Simulation summary

[r2SCAN meta-GGA] Sc2Ni2Ag (#127): real part of the dielectric function at 633 nm = -3.7, imaginary dielectric function ε2(633 nm) = 16
[r2SCAN meta-GGA] CeMgTl (#189): real part of the dielectric function at 633 nm = -2.6, imaginary dielectric function ε2(633 nm) = 26
[r2SCAN meta-GGA] LaPd6B (#166): real part of the dielectric function at 633 nm = -0.51, imaginary dielectric function ε2(633 nm) = 16
[r2SCAN meta-GGA] Ti2AlSi2 (#127): real part of the dielectric function at 633 nm = 13, imaginary dielectric function ε2(633 nm) = 25
[r2SCAN meta-GGA] Sr3Nb4O12 (#204): real part of the dielectric function at 633 nm = 0.66, imaginary dielectric function ε2(633 nm) = 0.21
[r2SCAN meta-GGA] hcp cadmium (#194): real part of the dielectric function at 633 nm = -27, imaginary dielectric function ε2(633 nm) = 32
[r2SCAN meta-GGA] Mg8RuCu2 (Immm): real part of the dielectric function at 633 nm = -9.1, imaginary dielectric function ε2(633 nm) = 24
[r2SCAN meta-GGA] CrMn3 (#115): real part of the dielectric function at 633 nm = 5.2, imaginary dielectric function ε2(633 nm) = 18
[r2SCAN meta-GGA] SrIrPdGa2 (#129): real part of the dielectric function at 633 nm = -9.6, imaginary dielectric function ε2(633 nm) = 19
[r2SCAN meta-GGA] YTaIr2Al (I-4m2): real part of the dielectric function at 633 nm = 3.8, imaginary dielectric function ε2(633 nm) = 15
[r2SCAN meta-GGA] Sc2VInC (#123): real part of the dielectric function at 633 nm = 9.2, imaginary dielectric function ε2(633 nm) = 18
[r2SCAN meta-GGA] dicopper tin trisulfide (Cu2SnS3) (#9): real part of the dielectric function at 633 nm = 6.2, imaginary dielectric function ε2(633 nm) = 6.1